Simulation summary

* aqueous complexation reaction [Pd(H2O)4]2+ + NH2OH = [Pd(NH2OH)(H2O)3]2+ + H2O, ligand, in any protonation state: hydroxylamine: ωB97M-V/SMD//B3LYP-D4 with 12 explicit outer waters (remark: this method missed its lab check; the method's mean absolute error on like measurements is 1.8 log units; a structure keeps a stray imaginary mode) log10 of the binding constant at 25 °C 9.9, standard Gibbs energy of reaction at 25 °C -56.4 kJ/mol
* anation of [Bi(H2O)8]³⁺ by H2PO4⁻ in aqueous medium to yield [Bi(H2PO4)(H2O)7]²⁺ and H2O, ligand, in any protonation state: phosphate: PBE0-D3(BJ)/SMD//B3LYP-D4 with no outer waters (remark: the same calculation in ωB97M-V/SMD missed its lab check; the method's mean absolute error on like measurements is 8.8 log units) log10 of the binding constant at 25 °C 7.4
* the aqueous equilibrium [Co(H2O)6]³⁺ + C3H4N2 ⇌ [Co(C3H4N2)(H2O)5]³⁺ + H2O, ligand, in any protonation state: pyrazole: PBE0-D3(BJ)/SMD//B3LYP-D4 with no outer waters (remark: the same calculation in ωB97M-V/SMD missed its lab check; the method's mean absolute error on like measurements is 8.8 log units) log10 of the binding constant at 25 °C 8.0
* the aqueous equilibrium [Ru(H2O)6]³⁺ + C2F3O2⁻ ⇌ [Ru(C2F3O2)(H2O)5]²⁺ + H2O, ligand, in any protonation state: trifluoroacetate: ωB97M-V/C-PCM//B3LYP-D4 with no outer waters (remark: the same calculation in ωB97M-V/SMD missed its lab check) log10 of the binding constant at 25 °C 16.0
* formation of [Cu(C2H2O2S)(H2O)2]⁻ from [Cu(H2O)4]⁺ and C2H2O2S²⁻ in aqueous solution with release of 2 H2O, ligand, in any protonation state: thioglycolate: LC-ωPBE-D3(BJ)/SMD//B3LYP-D4 with no outer waters (remark: the same calculation in ωB97M-V/SMD missed its lab check; the method's mean absolute error on like measurements is 8.8 log units) log10 of the binding constant at 25 °C 23.8
* aqueous equilibrium [In(H2O)6]³⁺ + C10H12N2O8⁴⁻ ⇌ [In(C10H12N2O8)(H2O)2]⁻ + 4 H2O, ligand, in any protonation state: ethylenediaminetetraacetate: PBE0-D3(BJ)/SMD//B3LYP-D4 with 12 explicit outer waters (remark: the same calculation in ωB97M-V/SMD missed its lab check; the method's mean absolute error on like measurements is 2.2 log units) log10 of the binding constant at 25 °C 38.6
* reaction [Pb(H2O)6]²⁺ + HPO4²⁻ ⇌ [Pb(HPO4)(H2O)3] + 3 H2O in aqueous solution, ligand, in any protonation state: phosphate: DLPNO-CCSD(T)/CBS//B3LYP-D4 plus ωB97M-V/SMD solvation with no outer waters (remark: the same calculation in ωB97M-V/SMD missed its lab check; the method's mean absolute error on like measurements is 9.5 log units) log10 of the binding constant at 25 °C 16.7
* aqueous equilibrium [MnF3(H2O)3]⁻ + F⁻ ⇌ [MnF4]²⁻ + 3 H2O: ωB97M-V/C-PCM//B3LYP-D4 with no outer waters (remark: the same calculation in ωB97M-V/SMD missed its lab check) log10 of the binding constant at 25 °C 11.1
* formation of [Fe(NO3)(H2O)5]⁺ from [Fe(H2O)6]²⁺ and NO3⁻ with release of H2O in aqueous solution, ligand, in any protonation state: nitrate: r2SCAN-D4/SMD//B3LYP-D4 with 12 explicit outer waters (remark: the same calculation in ωB97M-V/SMD missed its lab check; the method's mean absolute error on like measurements is 1.9 log units) log10 of the binding constant at 25 °C -0.8
* Cl⁻ coordination to aqueous [NbCl5(H2O)] forming [NbCl6]⁻ with loss of H2O: ωB97M-V/SMD//B3LYP-D4 with no outer waters (remark: this method missed its lab check; the method's mean absolute error on like measurements is 8.1 log units) log10 of the binding constant at 25 °C 10.4, standard Gibbs energy of reaction at 25 °C -59.3 kJ/mol
* anation of [Al(H2O)6]³⁺ by C3H6NO2⁻ in aqueous medium to yield [Al(C3H7NO2)(OH)(H2O)4]²⁺ and H2O, ligand, in any protonation state: β-alaninate: ωB97M-V/SMD//B3LYP-D4 with no outer waters (remark: this method missed its lab check; the method's mean absolute error on like measurements is 8.1 log units) log10 of the binding constant at 25 °C 21.6, standard Gibbs energy of reaction at 25 °C -123.1 kJ/mol
* the aqueous equilibrium [FeF(H2O)5]⁺ + F⁻ ⇌ [FeF2(H2O)4] + H2O: r2SCAN-D4/SMD//B3LYP-D4 with no outer waters (remark: the same calculation in ωB97M-V/SMD missed its lab check; the method's mean absolute error on like measurements is 8.8 log units) log10 of the binding constant at 25 °C 14.0
* anation of [Ga(H2O)6]³⁺ by NO2⁻ in aqueous medium to yield [Ga(NO2)(H2O)5]²⁺ and H2O, ligand, in any protonation state: nitrite: ωB97M-V/SMD//B3LYP-D4 with no outer waters (remark: this method missed its lab check; the method's mean absolute error on like measurements is 8.1 log units) log10 of the binding constant at 25 °C 7.3, standard Gibbs energy of reaction at 25 °C -41.6 kJ/mol
* formation of [In(NO3)2(H2O)4]⁺ from [In(NO3)(H2O)5]²⁺ and NO3⁻ with release of H2O in aqueous solution, ligand, in any protonation state: nitrate: PBE0-D3(BJ)/SMD//B3LYP-D4 with no outer waters (remark: the same calculation in ωB97M-V/SMD missed its lab check; the method's mean absolute error on like measurements is 8.8 log units) log10 of the binding constant at 25 °C 1.0
* the aqueous equilibrium [FeF2(H2O)4] + F⁻ ⇌ [FeF3(H2O)3]⁻ + H2O: ωB97M-V/SMD//B3LYP-D4 with 12 explicit outer waters (remark: this method missed its lab check; the method's mean absolute error on like measurements is 1.8 log units) log10 of the binding constant at 25 °C -1.2, standard Gibbs energy of reaction at 25 °C 6.6 kJ/mol
* the aqueous equilibrium [Cu(C2H3N3)(H2O)2]⁺ + C2H3N3 ⇌ [Cu(C2H3N3)2]⁺ + 2 H2O, ligand, in any protonation state: 1,2,4-triazole: ωB97M-V/C-PCM//B3LYP-D4 with no outer waters (remark: the same calculation in ωB97M-V/SMD missed its lab check) log10 of the binding constant at 25 °C 5.0